Compound	Symmetry	Functional	Remark	Result
GaAlS₃	Cc	r2SCAN	-	reciprocal of the direction-averaged inverse hole effective mass 1.421 m_0; G_VRH 26.00 GPa; E_Hill 63.33 GPa; Poisson's ratio (Voigt–Reuss–Hill average) 0.218; v_L (polycrystal) 4.965 km s⁻¹; transverse sound velocity v_t of the polycrystalline aggregate 2.981 km s⁻¹
Hg2SiSeS3	P1	r2SCAN	-	reciprocal of the direction-averaged inverse hole effective mass 0.753 m_0; maximum phonon frequency at Γ (simulation cell) 504.6 cm⁻¹; mixing enthalpy with respect to I-4 Hg₂SiS₄ and I-4 Hg₂SiSe₄ 1.562 meV atom⁻¹
half-Heusler LiAlSn	-	r2SCAN	-	reciprocal of the direction-averaged inverse hole effective mass 0.117 m_0
ordered Rb₀.₅K₁.₅O	P-4m2	optPBE-vdW	-	reciprocal of the direction-averaged inverse hole effective mass 3.702 m_0
Rb₅CuSbAs	R3m	PBEsol	-	reciprocal of the direction-averaged inverse hole effective mass 1.103 m_0; G_VRH 5.56 GPa; E_Hill 14.96 GPa; elastic constant C11 29.15 GPa; elastic constant C12 13.86 GPa
YTeH	P-6m2	MS-PBEl	-	reciprocal of the direction-averaged inverse hole effective mass 0.209 m_0
KBeSb	P6₃/mmc	r2SCAN+SOC	-	reciprocal of the direction-averaged inverse hole effective mass 0.268 m_0
LaYGeMoO₈	I-4	r2SCAN+D3(BJ)	-	reciprocal of the direction-averaged inverse hole effective mass 2.468 m_0; maximum phonon frequency at Γ (simulation cell) 890.4 cm⁻¹
RbInO₂	R3m	mBJ	doubtful	reciprocal of the direction-averaged inverse hole effective mass 2.304 m_0
SrCoS₂O₈	C2/m	HISS	doubtful	reciprocal of the direction-averaged inverse hole effective mass 5.052 m_0
SrLaNaSSe2	Cmcm	r2SCAN+D3(BJ)-ATM	-	reciprocal of the direction-averaged inverse hole effective mass 0.924 m_0
ordered In₀.₅Al₀.₂₅Ga₀.₂₅S	C2	r2SCAN	-	reciprocal of the direction-averaged inverse hole effective mass 0.647 m_0; G_VRH 10.41 GPa; E_Hill 26.96 GPa; maximum phonon frequency at Γ (simulation cell) 466.0 cm⁻¹; mixing enthalpy with respect to P-1 InAlS₂ and P-1 InGaS₂ 1.645 meV atom⁻¹; Poisson's ratio (Voigt–Reuss–Hill average) 0.295
ordered Ba₃Mg₀.₅Zn₀.₅Se₄	R32	PBEsol	-	reciprocal of the direction-averaged inverse hole effective mass 0.531 m_0; G_VRH 20.71 GPa; E_Hill 52.69 GPa; elastic constant C11 74.32 GPa; elastic constant C12 25.54 GPa
LaAgCdSb₂	P3m1	r2SCAN	-	reciprocal of the direction-averaged inverse hole effective mass 0.181 m_0
Cd₆S₅Se	R3m	r2SCAN	-	reciprocal of the direction-averaged inverse hole effective mass 0.437 m_0
Ca₂OS	R-3m	optB88-vdW	-	reciprocal of the direction-averaged inverse hole effective mass 0.610 m_0; G_VRH 51.17 GPa; E_Hill 126.2 GPa; elastic constant C11 139.7 GPa; elastic constant C12 53.01 GPa
KLaO2	R-3m	r2SCAN+D3(BJ)	doubtful	reciprocal of the direction-averaged inverse hole effective mass 1.536 m_0
SrZrBi₂O₈	C2/m	r2SCAN	-	reciprocal of the direction-averaged inverse hole effective mass 2.540 m_0
Ba₂SF₂	P-3m1	WC	doubtful	reciprocal of the direction-averaged inverse hole effective mass 2.433 m_0
RbTlI₂O₆	Pm	r2SCAN+rVV10	-	reciprocal of the direction-averaged inverse hole effective mass 0.841 m_0
ScZn₂SbSO₅	P1	SCAN+rVV10	-	reciprocal of the direction-averaged inverse hole effective mass 1.291 m_0
CaMgAsBr	P4/nmm	TASK	-	reciprocal of the direction-averaged inverse hole effective mass 0.993 m_0
ordered BeZn₂SeTe₀.₅S₁.₅	Cm	r2SCAN	-	reciprocal of the direction-averaged inverse hole effective mass 0.371 m_0; maximum phonon frequency at Γ (simulation cell) 526.0 cm⁻¹; mixing enthalpy with respect to P3m1 BeZn₂SeTe₂ and P3m1 BeZn₂SeS₂ 5.179 meV atom⁻¹
RbCaAuS₂	Cmme	PBEsol	-	reciprocal of the direction-averaged inverse hole effective mass 1.213 m_0